DFT results

the reaction Ni(Me-amd)* → Ni* + Me-amd* on Si-terminated NiSi2(111) precovered with 15.6 Ni per nm² (1.15 nm² cell, Me-amd: N,N'-dimethylacetamidinate) was studied in rev-vdW-DF2 (remark: the saddle has no imaginary mode on a rigid slab), where its r(Ni···N) of the scissile bond in the transition structure equals 2.97 Å, its transition-state net Bader charge of the adsorbate equals -0.62 e and its zero-point energy contribution to the forward activation barrier equals 0.00 eV.